First-principles data

beta-silicon carbide, substitutional zirconium impurity at the carbon site, neutral, Zr relaxed off-center, resembling a vacancy-interstitial pair; r2SCAN meta-GGA; distance from Zr to Si (the 3 nearest Si among the neighbors of Zr and of its starting site): 2.36 Å; stretching force constant between Zr and Si (the 3 nearest Si among the neighbors of Zr and of its starting site): 15.8 eV/Å²; distance from Zr to C (the 3 nearest C among the neighbors of Zr and of its starting site): 2.38 Å; stretching force constant between Zr and C (the 3 nearest C among the neighbors of Zr and of its starting site): 5.7 eV/Å²; distance from Zr to Si (the 4th nearest Si among the neighbors of Zr and of its starting site): 2.73 Å; stretching force constant between Zr and Si (the 4th nearest Si among the neighbors of Zr and of its starting site): 5.3 eV/Å²